DFT results

trigonal PbSiGe₂ (P3m1, no. 156), uniaxially strained by -2.25% along [11-20], zero transverse strain / PBEsol / density of states within about 0.2 eV of the Fermi level: 0.148 states/eV per atom / energy relative to the unstrained cell: 4.578 meV/atom / uniaxial stress, positive in tension: -2.410 GPa
C15 YAl₂ / PBE / density of states within about 0.2 eV of the Fermi level: 0.591 states/eV per atom / shear modulus (Hill average): 59.77 GPa / Young's modulus (Hill average): 143.6 GPa / elastic constant C11: 172.6 GPa / elastic constant C12: 33.64 GPa / elastic constant C44: 54.04 GPa [experiment: C11 = 171 GPa]